Fe2P-type barium chloride by PBE+D3(BJ) → B0 36 GPa [measured: BaCl2 (Pnma): bulk modulus = 47.2 GPa]
Ge₂S₃Se (P3m1, trigonal), in the Sn₂S₃Se lattice by MACE-MPA-0+D3(BJ) (machine-learned potential) → B0 9 GPa
Ti (Fm-3m) by EAM (force field) → B0 99 GPa [measured: Ti (P63/mmc): bulk modulus = 104 GPa (293 K)]
AlInN₃Y (C2/m, monoclinic) by PET-OMAD-S (machine-learned potential) → B0 171 GPa
hcp Ir (P63/mmc) by PET-MAD-S 1.6 (machine-learned potential) → B0 280 GPa [measured: Ir (fcc, Fm-3m): bulk modulus = 341 GPa (300 K, neon pressure medium, to 70 GPa, XRD compression)]
SnO2 (P63mc) by PBE+D3(BJ) → B0 69 GPa [measured: SnO2 (P42/mnm): bulk modulus = 212.3 GPa (adiabatic)]
Ga2In2AsSb3 (Pm) by MACE-MPA-0 (machine-learned potential) → B0 45 GPa
BGaP₄Y₂ (Pm, monoclinic) by PET-MAD-S 1.6 (machine-learned potential) → B0 85 GPa
CuAu-ordered InGaSb2 (P-4m2) by vdW-DF → B0 34 GPa
HfGeO4 (Pnc2) by SevenNet-0 (machine-learned potential) (remark: doubtful: the cell is unstable against strain in DFT) → B0 171 GPa [measured: HfGeO4 (I41/a): bulk modulus = 242 GPa]
GeNi₃PdSi₃ (Pm, monoclinic) by SevenNet-l3i5 (machine-learned potential) → B0 155 GPa
Al₂AsGaSb₂ (Pm, monoclinic) by PBE → B0 52 GPa
Al₂SrTe₄ (I422, tetragonal), in the BaAl₂Te₄ lattice by PET-OMat-S (machine-learned potential) → B0 16 GPa
Sc4Se3Te3 (P2/m) by PET-OMAD-S+D3(BJ) (machine-learned potential) → B0 43 GPa
Li₂O₆SbTa (R3, rhombohedral) by PET-OMat-S+D3(BJ) (machine-learned potential) → B0 146 GPa
GeSnTe₂ (Pm, monoclinic) by PET-OMat-S (machine-learned potential) → B0 31 GPa